DFT results

Bi3La5 [No. 193]
functional: r²SCAN+rVV10
remark: the magnetic order is undecided
maximum local magnetic moment: 0.30 μB
μ_0M: 0.07 T
absolute DOS spin polarization at E_F: 17 %
min(E_non-FM) − E_FM: 1 meV per magnetic atom

MoTeSe [No. 187]
functional: the study of doping limits (r²SCAN+rVV10, against HSE06's band edges)
p-type Fermi level limit above E_v: -0.98 eV
upper limit of the Fermi level under n-type doping, measured down from the CBM: -1.21 eV

V3TaTi2C4 [No. 166], Va_C^0
functional: r2SCAN
M_tot(with vacancy) − M_tot(pristine): 0.00 μB

PtRb2I6 [No. 225], (111) surface plane
functional: r2SCAN
ionization energy: 5.72 eV

GeSiP2 [R3m]
functional: r2SCAN
formation energy per atom: -0.09 eV atom⁻¹

Zr4Sc3CsN8 [No. 156]
functional: r²SCAN+rVV10
modulus of rigidity (G): 112 GPa
elastic modulus (E): 279 GPa

LaFe9Si4 [I4/mcm], (001) surface
functional: r2SCAN
work function: 3.21 eV

Sc3B2C3 [No. 65]
functional: r2SCAN
compression modulus: 147 GPa

GaPrO3 [No. 167]
functional: HSE06
calculated density: 7.41 g/cm³
signed distance to the hull of all other phases (positive above): 24 meV atom⁻¹
experiment: GaPrO3 (perovskite, Pnma): density = 7.399 g/cm³ (from unit-cell volume)

Cs3Hf6Zr4C5O10 [Cmcm]
functional: r2SCAN
compression modulus: 104 GPa

Sr2ZrTi2O8 [P1]
functional: r2SCAN
total magnetic moment per atom: 0.00 Bohr magnetons per atom

Al6Cd4O13 [No. 217]
functional: r²SCAN for the defects, against the other code's G0W0 band edges
p-type limit of E_F − E_V(G0W0): 2.32 eV
n-type doping limit below the G0W0 CBM: -1.06 eV

FeHfAs [No. 62], (112) surface plane
functional: r2SCAN
surface energy: 1.43 J/m^2

LaIn7Ga16N24 [Pm]
functional: HSE06
volume: 12.8 Å³/atom

Zn2MgTe3 [No. 119]
functional: r²SCAN+rVV10
shallow-donor binding energy in the hydrogenic effective-mass approximation: 23.9 meV
effective donor Bohr radius a_D: 32.5 Å
static relative permittivity ε_r screening a point charge: 9.3

BaAcAgTe3 [Pnma]
functional: r²SCAN+rVV10
modulus of rigidity (G): 17 GPa
elastic modulus (E): 44 GPa

CsRbCa2TiTa2O10 [P21]
functional: r2SCAN
compression modulus: 59 GPa

cubic CaGeO3 perovskite, (210) surface plane
functional: r²SCAN+rVV10
surface energy: 1.72 J/m^2

SnBaSi5N8 [No. 31], B_Si
functional: the study of a defect (r²SCAN, against HSE06's band edges, with one trapped carrier's self-interaction removed)
dopant formation energy at mid-gap: 1.04 eV

CdCu2Rh2Mg3Sb4 [No. 6]
functional: r²SCAN+rVV10
formation energy per atom: -0.39 eV atom⁻¹

SrAs [No. 71]
functional: r2SCAN
compression modulus: 39 GPa

WSm6O12 [No. 148]
functional: r2SCAN
remark: 4f moments left out
total magnetic moment per atom: 0.00 Bohr magnetons per atom

TcRe2I9 [No. 11]
functional: r²SCAN+rVV10
calculated density: 6.12 g/cm³
signed distance to the hull of all other phases (positive above): 26 meV atom⁻¹
atomization energy per atom: 3.08 eV atom⁻¹

AlGaTbNdO6 [No. 2]
functional: r2SCAN
electronic dielectric constant: 4.16
frequency of the softest optical mode at the Brillouin-zone center: 95 cm-1
highest zone-centre vibrational frequency including the LO shift: 721 cm-1